Calculated properties

PbGe₂O₆ [P321, #150] by DFT (r2SCAN) -> formation energy from the elements -1.52 eV atom⁻¹
ScHf₃N₅ [Cmcm, #63] by r2SCAN+rVV10 -> formation energy from the elements -2.00 eV atom⁻¹
CaCd₇Al₄As₄S₈ [R3m, #160] by r2SCAN+rVV10 -> formation energy from the elements -0.84 eV atom⁻¹
MnRuCu₃As [Pmc2₁, #26] by DFT (r2SCAN) -> formation energy from the elements -0.14 eV atom⁻¹